According to r2SCAN+rVV10 on rescaled r2SCAN geometries, H trapped at a vacancy in Pd (space group Fm-3m) (H next to 3 Pd) (remark: run without spin, though r2SCAN would give the crystal moments) has an interstitial H–vacancy binding energy without zero-point correction (positive = attractive) of 0.26 eV and a zero-point-corrected vacancy binding energy E_bind of interstitial H (ZPE from r2SCAN, positive when binding is favorable) of 0.14 eV.

At the RPBE on rescaled r2SCAN geometries level, H at a vacancy trap on the Nb sublattice of Nb₂N (space group P3̄1m) (H coordinated by 3 Nb and 1 N) (remark: not checked against measurements) shows an interstitial H–vacancy binding energy without zero-point correction (positive = attractive) of 0.37 eV and a zero-point-corrected vacancy binding energy E_bind of interstitial H (ZPE from r2SCAN, positive when binding is favorable) of 0.32 eV.

At the RPBE level, the H–vacancy complex in Ni (space group Fm3̄m) (FM order, CN(H–Ni) = 5) shows an interstitial H–vacancy binding energy without zero-point correction (positive = attractive) of 0.24 eV and an interstitial H–vacancy binding energy including zero-point energy (positive = attractive) of 0.25 eV.

According to r2SCAN, H trapped at a vacancy of C in WC (space group P-6m2) (H next to 6 W and 8 C) (remark: not checked against measurements) has an interstitial H–vacancy binding energy without zero-point correction (positive = attractive) of 0.25 eV and an interstitial H–vacancy binding energy including zero-point energy (positive = attractive) of 0.42 eV.

According to PBEsol on rescaled r2SCAN geometries, H at a vacancy trap on the Ti sublattice of Ti₂CN (space group I4₁/amd) (H adjacent to 1 C) (remark: not checked against measurements) has an interstitial H–vacancy binding energy without zero-point correction (positive = attractive) of 1.89 eV and a zero-point-corrected vacancy binding energy E_bind of interstitial H (ZPE from r2SCAN, positive when binding is favorable) of 1.95 eV.

At the PBEsol on rescaled r2SCAN geometries level, H at a vacancy trap on the N sublattice of ZrN (space group Fm3̄m) (H adjacent to 6 Zr) (remark: not checked against measurements) shows an interstitial H–vacancy binding energy without zero-point correction (positive = attractive) of 1.99 eV and a zero-point-corrected vacancy binding energy E_bind of interstitial H (ZPE from r2SCAN, positive when binding is favorable) of 2.10 eV.

According to PBEsol on rescaled r2SCAN geometries, H at a vacancy trap on the Ru sublattice of RuSi (space group Pm3̄m) (H coordinated by 1 Ru and 4 Si) (remark: not checked against measurements) has an interstitial H–vacancy binding energy without zero-point correction (positive = attractive) of 0.97 eV and a zero-point-corrected vacancy binding energy E_bind of interstitial H (ZPE from r2SCAN, positive when binding is favorable) of 1.00 eV.

According to PBEsol on rescaled r2SCAN geometries, H at a vacancy trap on the W sublattice of WN (space group Pm3̄m) (H coordinated to 3 W, host N in off-lattice positions) (remark: not checked against measurements) has an interstitial H–vacancy binding energy without zero-point correction (positive = attractive) of 0.55 eV and a zero-point-corrected vacancy binding energy E_bind of interstitial H (ZPE from r2SCAN, positive when binding is favorable) of 0.50 eV.

At the RPBE on rescaled r2SCAN geometries level, H trapped at a vacancy of N in TiN (space group Fm-3m) (H next to 6 Ti) (remark: not checked against measurements) shows an interstitial H–vacancy binding energy without zero-point correction (positive = attractive) of 2.66 eV and a zero-point-corrected vacancy binding energy E_bind of interstitial H (ZPE from r2SCAN, positive when binding is favorable) of 2.74 eV.

According to PBEsol on rescaled r2SCAN geometries, H at a vacancy trap on the Al sublattice of IrAl (space group Pm3̄m) (H adjacent to 2 Ir) (remark: not checked against measurements; the real crystal is probably full of vacancies, unlike this ideal one) has an interstitial H–vacancy binding energy without zero-point correction (positive = attractive) of 0.97 eV and a zero-point-corrected vacancy binding energy E_bind of interstitial H (ZPE from r2SCAN, positive when binding is favorable) of 0.99 eV.

At the PBEsol on rescaled r2SCAN geometries level, H at a vacancy trap on the Al sublattice of PtAl₂ (space group Fm3̄m) (H coordinated by 1 Pt and 1 Al) (remark: not checked against measurements) shows an interstitial H–vacancy binding energy without zero-point correction (positive = attractive) of 0.55 eV and a zero-point-corrected vacancy binding energy E_bind of interstitial H (ZPE from r2SCAN, positive when binding is favorable) of 0.55 eV.

At the RPBE on rescaled r2SCAN geometries level, H at a vacancy trap on the Zr sublattice of ZrSi₂ (space group Cmcm) (H coordinated by 1 Si and 1 Zr) (remark: not checked against measurements; it has a very soft mode at the vacancy, so its vibrations are rough) shows a zero-point-corrected vacancy binding energy E_bind of interstitial H (ZPE from r2SCAN, positive when binding is favorable) of 0.50 eV.

According to RPBE on rescaled r2SCAN geometries, H at a vacancy trap on the Al sublattice of TiAl₃ (space group I4/mmm) (lowest-energy Al site, H coordinated by 2 Ti and 2 Al) (remark: not checked against measurements) has an interstitial H–vacancy binding energy without zero-point correction (positive = attractive) of 0.47 eV and a zero-point-corrected vacancy binding energy E_bind of interstitial H (ZPE from r2SCAN, positive when binding is favorable) of 0.50 eV.

According to PBEsol on rescaled RPBE geometries, H trapped at a vacancy in Co (space group Fm-3m) (ferromagnetic, H next to 5 Co) has an interstitial H–vacancy binding energy without zero-point correction (positive = attractive) of 0.26 eV and a H–vacancy binding energy (relative to interstitial H, positive for attraction, including RPBE zero-point energy) of 0.28 eV.

At the r2SCAN level, the H–vacancy complex in Re (space group P6₃/mmc) (H adjacent to 3 Re) shows an interstitial H–vacancy binding energy without zero-point correction (positive = attractive) of 0.41 eV and an interstitial H–vacancy binding energy including zero-point energy (positive = attractive) of 0.38 eV.

According to RPBE on rescaled r2SCAN geometries, H at a vacancy trap on the C sublattice of TiC (space group Fm3̄m) (H adjacent to 6 Ti) (remark: not checked against measurements) has an interstitial H–vacancy binding energy without zero-point correction (positive = attractive) of 1.79 eV and a zero-point-corrected vacancy binding energy E_bind of interstitial H (ZPE from r2SCAN, positive when binding is favorable) of 1.95 eV.